First-principles data

r2SCAN+rVV10 gives fcc Au(100) deposited on L10 MnPt(001) a W<sub>sep</sub> of 3.86 J/m², a minimum atom–atom distance between film and substrate of 2.76 Å and a contact potential difference of 0.655 eV. r2SCAN+rVV10 gives hcp Lu(0001) deposited on monoclinic BeP<sub>2</sub>(11-1) (remark: this method failed a lab check: work of separation) a W<sub>sep</sub> of 2.76 J/m². r2SCAN+rVV10 with HSE06 band edges predicts that Pnnm Pd₂B(110) on P2₁/c PrCuS₂(001) (remark: this method failed a lab check: a barrier's change between two metals on one substrate; 4f levels left out) has a barrier height Φ<sub>Bn</sub> of 0.911 eV and a barrier height Φ<sub>Bp</sub> of 1.15 eV. r2SCAN+rVV10 with HSE06 band edges gives rhombohedral Sr<sub>2</sub>NBr(10-14) covered by cubic GaSb(110) a band offset VBM(film) − VBM(substrate) of 0.877 eV and a band offset CBM(film) − CBM(substrate) of -1.39 eV. r2SCAN+rVV10 with HSE06 band edges predicts that tetragonal SnO<sub>2</sub>(110) covered by orthorhombic TiP<sub>2</sub>S<sub>6</sub>(110) has a band offset VBM(film) − VBM(substrate) of 1.59 eV and a band offset CBM(film) − CBM(substrate) of 1.06 eV. r2SCAN+rVV10 with HSE06 band edges predicts that monolayer WSSe (S side down) on Sb(0001) (remark: this method failed a lab check: a barrier's change between two contacts, against spectra) has a barrier height Φ<sub>Bn</sub> of 0.224 eV and a barrier height Φ<sub>Bp</sub> of 1.71 eV. r²SCAN gives the a-SiO<sub>2</sub>/a-HfO<sub>2</sub> heterostructure with a ternary oxide interlayer of 50 cation% Li and 50 cation% Ti (remark: a learned potential made the glass) a ΔV<sub>th</sub> of -0.652 V, a thickness added by the inserted layer of 1.69 Å and an energy per cation relative to the crystalline oxide of -0.321 eV. r2SCAN+rVV10 gives rhombohedral RbDyS<sub>2</sub>(11-20) deposited on trigonal La<sub>2</sub>O<sub>3</sub>(0001), fit 4 a W<sub>sep</sub> of 0.847 J/m², a minimum atom–atom distance between film and substrate of 2.20 Å and a dipole potential step across the interface of 0.232 eV. r2SCAN+rVV10 with HSE06 band edges gives rhombohedral KLaTe<sub>2</sub>(01-12) covered by cubic Ge(100) a band offset VBM(film) − VBM(substrate) of 1.46 eV and a band offset CBM(film) − CBM(substrate) of 0.175 eV. r2SCAN+rVV10 gives tetragonal VNi<sub>3</sub>(001) deposited on tetragonal AlInAs<sub>2</sub>(100) [zincblende (110)] a minimum atom–atom distance between film and substrate of 2.24 Å and a dipole potential step across the interface of 0.228 eV. r2SCAN+rVV10 gives MAX-phase Ti<sub>2</sub>AlN(0001) deposited on trigonal CaCd<sub>2</sub>P<sub>2</sub>(0001) a minimum atom–atom distance between film and substrate of 2.54 Å and a dipole potential step across the interface of 1.60 eV. r2SCAN+rVV10 with HSE06 band edges gives tetragonal CuGaSe<sub>2</sub>(110) covered by cubic Cu<sub>3</sub>NbS<sub>4</sub>(110) a band offset VBM(film) − VBM(substrate) of -0.328 eV and a band offset CBM(film) − CBM(substrate) of 0.887 eV. r2SCAN+rVV10 with HSE06 band edges gives Fm-3m NaBr(100) on F-43m GaSb(110) a band offset VBM(film) − VBM(substrate) of -3.19 eV and a band offset CBM(film) − CBM(substrate) of 1.53 eV. HSE06 with spin–orbit coupling predicts that Al0.1875Ga0.8125N/AlN on In0.125Al0.875N(0001) (remark: this method failed a lab check: barrier for holes) has a band offset VBM(first layer) − VBM(second layer) of 0.469 eV. r2SCAN+rVV10 with HSE06 band edges predicts that orthorhombic BaCu<sub>2</sub>Se<sub>2</sub>(001) covered by trigonal GaPO<sub>4</sub>(0001) has a band offset VBM(film) − VBM(substrate) of -3.61 eV and a band offset CBM(film) − CBM(substrate) of 1.41 eV. r2SCAN+rVV10 predicts that tetragonal SrS<sub>2</sub>(001) deposited on cubic SnTe(100) has a W<sub>sep</sub> of 1.22 J/m², a minimum atom–atom distance between film and substrate of 2.44 Å and a dipole potential step across the interface of 2.30 eV. r2SCAN+rVV10 with HSE06 band edges gives P4/nmm NdSF(001) on Fd-3m Si(100) (remark: 4f levels left out) a band offset VBM(film) − VBM(substrate) of -1.76 eV and a band offset CBM(film) − CBM(substrate) of -0.820 eV. r2SCAN+rVV10 predicts that cubic TiN(100) deposited on rhombohedral RbHoSe<sub>2</sub>(0001) (remark: this method failed a lab check: work of separation) has a W<sub>sep</sub> of 0.229 J/m². r2SCAN+rVV10 with HSE06 band edges predicts that P-3m1 BaMg2As2(0001) on Pmn21 Cu2MgSiSe4(010) has a band offset VBM(film) − VBM(substrate) of 0.821 eV and a band offset CBM(film) − CBM(substrate) of 0.278 eV. r2SCAN+rVV10 with HSE06 band edges predicts that R-3m NaYS2(10-14) on Fm-3m Na2S(111), fit 2 has a band offset VBM(film) − VBM(substrate) of 0.115 eV and a band offset CBM(film) − CBM(substrate) of -0.289 eV. r2SCAN+rVV10 with HSE06 band edges gives orthorhombic TcP<sub>3</sub>(100) covered by tetragonal Si<sub>3</sub>Ge(210) [diamond structure (310)] a band offset VBM(film) − VBM(substrate) of 0.273 eV and a band offset CBM(film) − CBM(substrate) of 0.148 eV. r2SCAN+rVV10 predicts that P-3m1 NiTe2(0001) on I-42d ZnCN2(110) (remark: this method failed a lab check: work of separation) has a W<sub>sep</sub> of 0.365 J/m². r2SCAN+rVV10 predicts that P63/mmc Ti3Al(10-10) on I4/mmm Ba2SnO4(001), fit 2 has a minimum atom–atom distance between film and substrate of 1.91 Å and a dipole potential step across the interface of 3.14 eV. r2SCAN+rVV10 gives hexagonal Mg(0001) deposited on rhombohedral Sr<sub>3</sub>P<sub>2</sub>O<sub>8</sub>(0001) (remark: this method failed a lab check: work of separation) a W<sub>sep</sub> of 0.361 J/m². r2SCAN+rVV10 predicts that I4/mcm Mo2B(001) on Pm-3m CuAu3(110), fit 3 has a W<sub>sep</sub> of 3.77 J/m², a minimum atom–atom distance between film and substrate of 2.65 Å and a contact potential difference of -0.115 eV. r2SCAN+rVV10 gives monolayer MoTe2 on NbS2 a rigid work of separation of 0.367 J/m², an interface distance d of 3.42 Å, a WF of the contact of 6.30 eV and a vacuum-level shift ΔE<sub>vac</sub> upon sheet adsorption of -1.18 eV. r2SCAN+rVV10 with HSE06 band edges predicts that fcc Pb(111) on a tetragonal AuI(001) substrate (remark: this method failed a lab check: a barrier's change between two metals on one substrate) has a barrier height Φ<sub>Bn</sub> of 0.835 eV and a barrier height Φ<sub>Bp</sub> of 1.27 eV. r2SCAN+rVV10 gives P63/mmc WSe2(0001) on Pca21 Bi2MoO6(100) a W<sub>sep</sub> of 0.389 J/m², a minimum atom–atom distance between film and substrate of 3.03 Å and a dipole potential step across the interface of -0.224 eV. r2SCAN+rVV10 predicts that monoclinic AlGa<sub>3</sub>N<sub>4</sub>(010) [wurtzite (11-20)] deposited on rhombohedral BaTiO<sub>3</sub>(11-20) has a W<sub>sep</sub> of 1.45 J/m², a minimum atom–atom distance between film and substrate of 1.78 Å and a dipole potential step across the interface of 1.08 eV. r2SCAN+rVV10 with HSE06 band edges predicts that fcc Co(111) on a hexagonal MnTe(10-12) substrate (remark: this method failed a lab check: a barrier's change between two metals on one substrate) has a barrier height Φ<sub>Bn</sub> of 0.467 eV and a barrier height Φ<sub>Bp</sub> of 0.598 eV. r2SCAN+rVV10 with HSE06 band edges predicts that fcc Ag(111) on a monoclinic ZnWO<sub>4</sub>(010) substrate (remark: this method failed a lab check: a barrier's change between two metals on one substrate) has a barrier height Φ<sub>Bn</sub> of 0.595 eV and a barrier height Φ<sub>Bp</sub> of 3.75 eV. r2SCAN+rVV10 gives the Ba(110)–Sc<sub>2</sub>O<sub>3</sub>(110) (bixbyite structure) interface an interface spacing of 2.25 Å.